Simulation summary

Within RPBE//rev-vdW-DF2, CH3OH* on dmbd-precovered Ru(10-15) (1.2 dmbd/nm²) (1.69 nm² cell, dmbd: 2,3-dimethylbutadiene) (remark: the same calculation in rev-vdW-DF2 missed its lab check on clean surfaces; the clean surface's cell may differ in width) is found to have a change in adsorption energy from the clean surface (positive if weaker) of 0.10 eV.
Within optB88-vdW//rev-vdW-DF2, CH2OH adsorbed on Mo(110) with a precoverage of 1.7 C6H6 nm⁻² (simulation cell of 1.75 nm² in the surface plane) (remark: the same calculation in rev-vdW-DF2 missed its lab check on clean surfaces; the clean surface's cell may differ in width) is found to have a change in adsorption energy from the clean surface (positive if weaker) of 0.05 eV.